DFT results

Sb2Se2BrCl (space group Cm, #8) | r2SCAN+D3(BJ) | theoretical density 4.912 g/cc | nearest-neighbor distance averaged over all atoms 2.821 Å | a-axis length 26.17 Å | cell parameter along the b axis 4.000 Å | unit-cell parameter c 6.919 Å | lattice parameter β (conventional cell) 105.3 deg
Nb2AlSb3 (niobium aluminum antimonide) (space group P-4m2, #115) | r2SCAN | out-of-plane (c-axis) ρλ product 80.71 10⁻¹⁶ Ω m²
Au3VTe4 (gold vanadium telluride) (space group P-43m, #215) | vdW-DF | Hill shear modulus 10.22 GPa | isotropic Young's modulus in the Voigt–Reuss–Hill (VRH) scheme 27.45 GPa | elastic tensor component C11 40.83 GPa | elastic tensor component C12 23.23 GPa | elastic tensor component C44 11.29 GPa
intermetallic Co2IrZn (space group P4/mmm, #123) | HSE06 | atomic volume 13.2 Å3/atom
baddeleyite-type TiO2 (space group P2_1/c, #14) | r2SCAN+D3(BJ) | static εr 26.3 [lab value: TiO2 (rutile, P42/mnm): static permittivity = 100 (298 K)]
HgZn4STe4 (space group R3m, #160), uniaxial [1-100] strain of +1%, laterally clamped | HSE06 | computed bandgap 0.68 eV
ReInAl2 (space group I4/mmm) | r2SCAN-L | computed bandgap 0.00 eV
ScGe2 (scandium germanide) (space group Cmcm, #63), biaxially strained by +1% in the (001) plane | r2SCAN+D3(BJ) | N(E) within ~0.2 eV of EF 0.383 states/eV per atom | ΔE vs. the undeformed cell 1.834 meV atom⁻¹ | avg. in-plane stress (+ = tension) 1.607 GPa